Crystal; Symmetry; Method; Result
MgHgZn2Se2S2; Cm; hybrid DFT (HSE06); "shear modulus (Hill average) 22.67 GPa; Young's modulus (Hill average) 60.31 GPa; energy of mixing from MgHgZn2Se4 and MgHgZn2S4 in the Cm structure 0.064 meV/atom; Poisson's ratio (Hill average) 0.330; longitudinal speed of sound in a polycrystal 4.204 km/s; transverse speed of sound in a polycrystal 2.116 km/s"
LaYO2Te; I4mm; MACE-MPA-0 (machine-learned potential); "shear modulus (Hill average) 36.71 GPa; Young's modulus (Hill average) 96.45 GPa; elastic constant C11 170.6 GPa; elastic constant C12 49.52 GPa; elastic constant C13 51.46 GPa; elastic constant C33 135.0 GPa"
Mo4Cr; I4/m; PET-OMat-S (machine-learned potential); "shear modulus (Hill average) 103.6 GPa; Young's modulus (Hill average) 271.7 GPa; elastic constant C11 389.4 GPa; elastic constant C12 183.3 GPa; elastic constant C13 147.9 GPa; elastic constant C33 421.0 GPa"
stannite Cu2HgGeTe4; I-42m; DFT (PBEsol); "shear modulus (Hill average) 21.20 GPa; Young's modulus (Hill average) 56.24 GPa; elastic constant C11 72.75 GPa; elastic constant C12 45.18 GPa; elastic constant C13 45.18 GPa; elastic constant C33 69.24 GPa"
Mn6Fe3CoGe6; P312; MACE-MPA-0 (machine-learned potential); "shear modulus (Hill average) 58.74 GPa; Young's modulus (Hill average) 148.2 GPa; highest zone-centre vibration of the computed cell 310.2 cm⁻¹; energy of mixing from Mn3Fe2Ge3 and Mn3Co2Ge3 in the P63/mcm structure 1.580 meV/atom; Poisson's ratio (Hill average) 0.261; longitudinal speed of sound in a polycrystal 4.833 km/s"
CaRhBi; Pnma; PET-OMAD-S (machine-learned potential); "shear modulus (Hill average) 22.62 GPa; Young's modulus (Hill average) 61.61 GPa; Poisson's ratio (Hill average) 0.362; longitudinal speed of sound in a polycrystal 3.479 km/s; transverse speed of sound in a polycrystal 1.617 km/s; elastic Debye temperature 192.0 K"
K2InCl3; Immm; DFT (PBEsol); "shear modulus (Hill average) 8.56 GPa; Young's modulus (Hill average) 22.48 GPa; Poisson's ratio (Hill average) 0.314; longitudinal speed of sound in a polycrystal 3.412 km/s; transverse speed of sound in a polycrystal 1.778 km/s; elastic Debye temperature 189.4 K"
CsRbScAgF6; R3; DFT (PBEsol); "shear modulus (Hill average) 12.15 GPa; Young's modulus (Hill average) 33.66 GPa; highest zone-centre vibration of the computed cell 513.4 cm⁻¹; Poisson's ratio (Hill average) 0.385; longitudinal speed of sound in a polycrystal 3.746 km/s; transverse speed of sound in a polycrystal 1.618 km/s"
Ag2HfCl6; P-31m; SevenNet-l3i5+D3(BJ) (machine-learned potential); "shear modulus (Hill average) 3.64 GPa; Young's modulus (Hill average) 10.20 GPa; elastic constant C11 32.98 GPa; elastic constant C12 24.39 GPa; elastic constant C13 7.69 GPa; elastic constant C33 19.44 GPa"
SrCa3Ge2S8; C2; PET-OMat-S (machine-learned potential); "shear modulus (Hill average) 20.32 GPa; Young's modulus (Hill average) 52.58 GPa; highest zone-centre vibration of the computed cell 387.7 cm⁻¹; energy of mixing from Ca2GeS4 and Sr2GeS4 in the Fddd structure 2.523 meV/atom; Poisson's ratio (Hill average) 0.294; longitudinal speed of sound in a polycrystal 5.015 km/s"
IrCo8Ni3; P3m1; PET-OMat-S (machine-learned potential); "shear modulus (Hill average) 98.53 GPa; Young's modulus (Hill average) 247.3 GPa; elastic constant C11 322.6 GPa; elastic constant C12 113.0 GPa; elastic constant C13 78.52 GPa; elastic constant C33 330.9 GPa"
Co2NiGa3; P-3m1; SevenNet-0 (machine-learned potential); "shear modulus (Hill average) 45.25 GPa; Young's modulus (Hill average) 124.9 GPa; elastic constant C11 258.4 GPa; elastic constant C12 140.9 GPa; elastic constant C13 120.8 GPa; elastic constant C33 281.9 GPa"
Mg3HgTe4; P-43m; DFT (PBEsol); "shear modulus (Hill average) 12.00 GPa; Young's modulus (Hill average) 32.54 GPa; elastic constant C11 47.21 GPa; elastic constant C12 32.71 GPa; elastic constant C44 16.82 GPa; Poisson's ratio (Hill average) 0.356"
RhAsSe; P213; PET-OMAD-S (machine-learned potential); "shear modulus (Hill average) 76.59 GPa; Young's modulus (Hill average) 193.2 GPa; elastic constant C11 267.6 GPa; elastic constant C12 68.85 GPa; elastic constant C44 64.27 GPa; Poisson's ratio (Hill average) 0.262"
chalcopyrite ZnSiP2; -; MACE-MPA-0 (machine-learned potential); "shear modulus (Hill average) 43.56 GPa; Young's modulus (Hill average) 112.9 GPa; elastic constant C11 135.1 GPa; elastic constant C12 71.20 GPa; elastic constant C13 73.37 GPa; elastic constant C33 122.2 GPa"
Sc4Pd4SnPb; P4/m; PET-OMat-S (machine-learned potential); "shear modulus (Hill average) 37.47 GPa; Young's modulus (Hill average) 99.15 GPa; highest zone-centre vibration of the computed cell 229.8 cm⁻¹; energy of mixing from Sc2Pd2Sn and Sc2Pd2Pb in the P4/mbm structure -2.217 meV/atom; Poisson's ratio (Hill average) 0.323; longitudinal speed of sound in a polycrystal 4.269 km/s"
Ca6SeTe5; C2/m; DFT (PBEsol); "shear modulus (Hill average) 26.67 GPa; Young's modulus (Hill average) 66.04 GPa; Poisson's ratio (Hill average) 0.238; longitudinal speed of sound in a polycrystal 4.201 km/s; transverse speed of sound in a polycrystal 2.463 km/s"
Cd4HgSeTe4; I-4; DFT (PBEsol); "shear modulus (Hill average) 14.36 GPa; Young's modulus (Hill average) 38.80 GPa; elastic constant C11 59.02 GPa; elastic constant C12 33.35 GPa"
La4In3GaO12; P-1; SevenNet-l3i5 (machine-learned potential); "shear modulus (Hill average) 56.36 GPa; Young's modulus (Hill average) 149.6 GPa; highest zone-centre vibration of the computed cell 591.8 cm⁻¹; energy of mixing from LaInO3 and LaGaO3 in the Pnma structure 13.63 meV/atom; Poisson's ratio (Hill average) 0.327; longitudinal speed of sound in a polycrystal 5.632 km/s"
Ir3Si2; P-3m1; PET-OMat-S (machine-learned potential); "shear modulus (Hill average) 105.5 GPa; Young's modulus (Hill average) 275.8 GPa; elastic constant C11 397.1 GPa; elastic constant C12 168.8 GPa; elastic constant C13 190.4 GPa; elastic constant C33 279.4 GPa"
SrMgAlSi3; P3m1; PET-MAD-S 1.6 (machine-learned potential); "shear modulus (Hill average) 27.29 GPa; Young's modulus (Hill average) 69.48 GPa; highest zone-centre vibration of the computed cell 308.8 cm⁻¹; energy of mixing from SrMgSi4 and SrMgAl4 in the P6/mmm structure -41.18 meV/atom; Poisson's ratio (Hill average) 0.273; longitudinal speed of sound in a polycrystal 5.341 km/s"
ZrCoNiSn; F-43m; MACE-MPA-0 (machine-learned potential); "shear modulus (Hill average) 45.02 GPa; Young's modulus (Hill average) 123.1 GPa; elastic constant C11 182.3 GPa; elastic constant C12 141.0 GPa; elastic constant C44 75.26 GPa; Poisson's ratio (Hill average) 0.367"
La4NP2Sb; Cmcm; MACE-MPA-0 (machine-learned potential); "shear modulus (Hill average) 32.59 GPa; Young's modulus (Hill average) 82.66 GPa; highest zone-centre vibration of the computed cell 394.7 cm⁻¹; Poisson's ratio (Hill average) 0.268; longitudinal speed of sound in a polycrystal 4.318 km/s; transverse speed of sound in a polycrystal 2.431 km/s"
LuCl2Br; C2/m; PET-MAD-S 1.6+D3(BJ) (machine-learned potential); "shear modulus (Hill average) 5.96 GPa; Young's modulus (Hill average) 15.62 GPa; highest zone-centre vibration of the computed cell 260.1 cm⁻¹; Poisson's ratio (Hill average) 0.310"